Computed values

barium aluminum gallium oxide Ba₂AlGa₃O₈ (P1, No. 1) by GGA-PBEsol => incompressibility 81 GPa
lanthanum selenide LaSe₂ (C2/m, No. 12) by r²SCAN => formation energy -1.9 eV/atom
barium aluminum selenide BaAl₂Se₄ (I422, No. 97) by PET-OMat-S+D3(BJ) (machine-learned potential) => formation energy -1.3 eV/atom
Mg₄Pd₃AuAl₂ intermetallic (C2, No. 5) by GGA-PBEsol => cell volume per atom 18 Å3/atom